Calculated properties

SevenNet-0 (machine-learned potential) run on TaYSr₂O₆ (space group Amm2) finished: lowest optical-branch frequency at the BZ center (negative for an imaginary mode) = 17.82 cm^-1